With r2SCAN, we obtain for La₂ZnGa₃ (100) in Fmmm a surface energy of 1.25 J/m2.
Calculations on the (10-10) surface of BaAu5 in P6/mmm with r2SCAN yield a surface energy of 0.76 J/m2.
Calculations on the (100) surface of TlAsO2 in Pbcm with r2SCAN yield an ionization potential of 5.62 eV.
Calculations on KBaCu in P-3m1 with r2SCAN yield a volume of 48.0 Å³/atom.
With derived from r2SCAN and from the RPA on formation and cohesion (on r2SCAN's orbitals), we obtain for YRhGe₂ in Immm an excess of the RPA's formation energy over the functional's of 0.026 eV per atom.
With r2SCAN, we obtain for B2 OsAl a magnetic moment of 0.00 μB/atom.
Calculations on Zn₂SiTe₄ in I4̄2m with DD-RSH-CAM with spin-orbit coupling yield a computed excess of the least direct gap over the band gap by DD-RSH-CAM of 0.59 eV.
With r2SCAN, we obtain for LaNiCd in Cmcm a magnetic moment of 0.00 μB/atom.